Bi1 I6 K1 Sn1 [P312] / r²SCAN+rVV10 / Bi quadrupolar coupling constant CQ (absolute value): 4.36 MHz / highest pure quadrupole resonance frequency of bismuth: 0.727 MHz / electric field gradient Vzz at Sn: 0.077 ×10²¹ V/m² / electric field gradient asymmetry η at the tin nucleus: 0.00 / electric field gradient Vzz at I: -31.4 ×10²¹ V/m² / electric field gradient asymmetry η at the iodine nucleus: 0.78